formula; symmetry; system; theory; remark; ω_max(Γ) [cm^-1]
LuTl2InCl6; R3; on the lattice of ScTl2InCl6; DFT-PBEsol; without LO-TO splitting; 273
La6LuScO2; Fm-3m; -; DFT-r2SCAN; without LO-TO splitting; 307
GaBr2; C2/m; -; rVV10; "doubtful: it relaxed to a cell whose proportions differ from the given one's by over 8%; without LO-TO splitting"; 294
Cu1 Pd2 Sc1; P4/mmm; -; PET-OMat-S (machine-learned potential); without LO-TO splitting; 220
Gd1 O2 Sc1; R-3m; P = 12 GPa; HISS; without LO-TO splitting; 717
La1 S1 Te3 Tl2 Y1; Pm; -; DFT-PBEsol; without LO-TO splitting; 216
Al2 Co1 Cu1 Ni1; P3m1; -; EAM (force field); without LO-TO splitting; 330
Al3 Nb2 Pt1; P3m1; -; SevenNet-0 (machine-learned potential); "doubtful: it relaxed to a cell whose proportions differ from the given one's by over 8%; without LO-TO splitting"; 394